DFT results

r²SCAN run on molybdenum [Im-3m], one fluorine atom captured by a single vacancy, F coordinated by 5 Mo finished: QTAIM atomic charge q(F) = -0.79 e, V_Bader(F) = 9.2 Å3
r²SCAN on r²SCAN+rVV10 geometries run on bare Cu(111) surface, F atom (bonded to 3 Cu of the surface) of reacted GeF4 (split into F3Ge (on Cu) and F (on Cu)), adsorbate coverage of 1.14 per nm² (remark: other products may be lower) finished: Bader charge on F in the ground state = -0.71 e, Q_Bader of F (final state, incl. core-hole charge) = -0.07 e, Bader electron gain ΔN of the adsorbate in response to core ionization (overestimates the transferred charge) = 0.41
r²SCAN on r²SCAN+rVV10 geometries run on bare Ru(0001) surface, F atom (bonded to C) of intact adsorbed CF, adsorbate coverage of 0.99 per nm² finished: Bader charge on F in the ground state = -0.65 e, Q_Bader of F (final state, incl. core-hole charge) = 0.00 e, Bader electron gain ΔN of the adsorbate in response to core ionization (overestimates the transferred charge) = 0.77
r²SCAN run on α-aluminium oxide, F(O)-Ga(Al) pair, charge -1, atom: F with 3 Al at 1.77 to 2.05 Å, 1 O at 2.21 Å and 1 Ga at 2.31 Å, part of the defect finished: ground-state Bader charge of F = -0.96 e
r²SCAN on r²SCAN+rVV10 geometries run on amorphous HfO2 with 6.7 OH per nm², F atom (bonded to Xe, and to Hf of the surface) of intact adsorbed XeF2, coverage 0.84 per nm² (remark: one small patch, and a learned potential made the glass; at best metastable, as a reacted form is lower) finished: Bader charge on F in the ground state = -0.64 e
r²SCAN on r²SCAN+rVV10 geometries run on (111) surface of TiN with a full oxygen overlayer where the next nitrogen layer would lie and hydrogen on every third oxygen atom, F atom (bonded to Ti of the surface) of adsorbed atomic F, adsorbate coverage of 1.08 per nm² (remark: an idealized termination; a bond of the surface opens; the hole is probably overscreened in this small cell) finished: Q_Bader of F (final state, incl. core-hole charge) = 0.01 e, Bader electron gain ΔN of the adsorbate in response to core ionization (overestimates the transferred charge) = 0.34
r²SCAN on r²SCAN+rVV10 geometries run on clean AlN(10-10) surface, F atom (bonded to Al of the surface) of reacted HF (split into F (on Al) and H (on N)), adsorbate coverage of 1.08 per nm² (remark: other products may be lower) finished: Bader charge on F in the ground state = -0.87 e, Q_Bader of F (final state, incl. core-hole charge) = -0.01 e, Bader electron gain ΔN of the adsorbate in response to core ionization (overestimates the transferred charge) = 0.14
r²SCAN on r²SCAN+rVV10 geometries run on clean NiAl(110) surface, F atom (in F3S; bonded to S; one of 3 alike) of reacted SF6 (split into F3S (on Ni) and 3 × F (on Al)), adsorbate coverage of 1.08 per nm² (remark: other products may be lower) finished: Bader charge on F in the ground state = -0.66 e, Q_Bader of F (final state, incl. core-hole charge) = 0.00 e, Bader electron gain ΔN of the adsorbate in response to core ionization (overestimates the transferred charge) = 0.86, initial-state ΔBE(F 1s) range across like atoms (max − min) = 0.20 eV